{"formula": "intermetallic Mo3Co2Cu3", "sg": "#10", "xc": "r2SCAN meta-GGA", "highest magnetic moment on any atom [μB]": 1.49, "net magnetization [T]": 0.00, "absolute value of the spin polarization at EF [%]": 0.00}